Computed values

Within r²SCAN+rVV10, Cs<sub>2</sub>HgPt (space group Fm-3m, cubic) is found to have an atomic volume of 35 Å^3/atom.
Within r2SCAN, Fe<sub>3</sub>Mg<sub>7</sub>O<sub>10</sub> (space group P-3m1, trigonal) is found to have an atomic volume of 10 Å^3/atom.
Within r2SCAN, radium azide (space group C2/m, monoclinic) is found to have an atomic volume of 16 Å^3/atom.
Bi<sub>2</sub>PbTe<sub>5</sub>Zn (space group R3m, rhombohedral) was studied in r²SCAN+rVV10, where its atomic volume equals 33 Å^3/atom.